Computed values

We ran DFT (r2SCAN) on an ordinary near-interfacial Si–Si bond in a SiO2-on-Si0.75Ge0.25(001) stack (Si0.75Ge0.25 strained to a∥ = a_Si) (at a depth of 1.4 Å in the Si0.75Ge0.25 from interface 1, with 1 O + 3 Si as nearest neighbors) (remark: one site in one model; one charge is only metastable; the same calculation in HSE06 missed its lab check) and found that its (+2/0) charge transition level above the VBM of Si0.75Ge0.25 is -1.07 eV.